According to DFT (LDA), the (110) surface plane of Fe4Pt3Ni intermetallic (P4/mmm) (3.8 Å film) has a DOS near EF (about ±0.2 eV) of 1.023 states/eV per atom, a spin polarization near the Fermi level of -56.92 % and a largest atomic spin magnetic moment of 3.110 Bohr magnetons.